C10H12FNO3 in P21 by r2SCAN+rVV10 => average atomic basin volume of carbon from Bader analysis 9.2 Å³, average atomic basin volume of hydrogen from Bader analysis 5.2 Å³, average atomic basin volume of oxygen from Bader analysis 16.1 Å³, average atomic basin volume of nitrogen from Bader analysis 12.0 Å³, average atomic basin volume of fluorine from Bader analysis 17.2 Å³
Ca3ZnO4 in Pmn21 by DFT-r2SCAN => hole effective mass along the c axis 0.78 m₀, hole effective mass along the a axis 19 m₀
LiScTeS4 in Imma by r2SCAN+SOC => r2SCAN band gap with spin-orbit coupling 0.89 eV
Mo2OsB2 in Pnnm by DFT-r2SCAN => elastic stiffness C11 539 GPa, elastic stiffness C12 213 GPa, elastic stiffness C13 245 GPa, elastic stiffness C22 597 GPa, elastic stiffness C23 240 GPa, elastic stiffness C33 522 GPa
Sc2Cu7 in R-3m by DFT-r2SCAN => dNN(Cu–Cu) 2.43 Å, dNN(Sc–Cu) 2.80 Å
rock-salt LaN in Fm-3m by DFT-r2SCAN => B/G ratio 1.83, longitudinal speed of sound 5.78 km/s, shear sound velocity 3.25 km/s, average sound speed v_avg 3.62 km/s, θD 406 K, minimum lattice thermal conductivity κ_min 0.97 W/(m·K) [experiment: Debye temperature 300 K (B1, calorimetric, computed per mole of metal atoms only, low-temperature specific heat)]
LiZr2(PO4)3 in R-3c by DFT-r2SCAN => conduction-band density-of-states effective mass 4.6 m₀, effective density of states in the conduction band at 300 K 2.5e+20 cm⁻³, energy separation to the next conduction band 0.06 eV, effective hole mass 2.3 m₀, valence band DOS mass 2.8 m₀, valence band effective density of states Nv at 300 K 1.2e+20 cm⁻³
Y2Pt2In3 in C2/m by DFT-r2SCAN => per-atom electron population of the occupied Y(4d) states 2.0, normalized first moment of the occupied Y 4d projected density of states about EF -2.43 eV, per-atom electron population of the occupied Pt(5d) states 9.0, normalized first moment of the occupied Pt 5d projected density of states about EF -3.55 eV, per-atom electron population of the occupied In(5s) states 1.1, normalized first moment of the occupied In 5s projected density of states about EF -6.20 eV
Mg54Ag17 in Immm by DFT-r2SCAN => absorption cross section per particle volume (C_abs/V) for a small sphere immersed in water, 400 to 700 nm 8.2 μm²/μm³, absorption cross section per particle volume (C_abs/V) for a small sphere immersed in water, 700 to 1350 nm 1.9 μm²/μm³
TaRhAu2 in I-4m2 by DFT-r2SCAN => R(450 nm) 52 %, R(550 nm) 55 %, R(633 nm) 52 %, R(650 nm) 51 %
Pd2AgAu3 in P4/mmm by DFT-r2SCAN => calculated SOC-corrected band gap 0.00 eV
NdGdS3 in Cmcm by DFT-r2SCAN => CBM effective mass 0.53 m₀